Simulation summary

Compound	Space group	Theory	Plasma energy [eV]	v_F,rms [×10⁵ m/s]	Product of electrical resistivity ρ and carrier mean free path λ [×10⁻¹⁶ Ω m²]	Minimum plasma frequency [eV]	ω_p,max [eV]	ρλ along the most favorable axis [×10⁻¹⁶ Ω m²]
CuY2La	P4mm, tetragonal	DFT (r2SCAN)	2.81	3.23	22.4	1.28	3.32	16.4
Sc4Rh2CuIn	R-3m	DFT (r2SCAN)	4.06	4.50	14.2	4.00	4.19	13.7
Zn4Cu5	I4/mmm, tetragonal	DFT (r2SCAN)	9.13	12.3	7.43	9.11	9.19	7.42
Pt2Ca2Sr	P4/mbm, tetragonal	DFT (r2SCAN)	2.12	4.96	54.9	2.00	2.35	45.4